{"compound": "CuAuF5", "space_group": "P-1, triclinic", "method": "HSE06", "max abs(m) in Cu atomic spheres [Bohr magnetons]": 0.82}
{"compound": "La6TcO12", "space_group": "R-3, rhombohedral", "method": "HSE06", "max abs(m) in Tc atomic spheres [Bohr magnetons]": 0.57}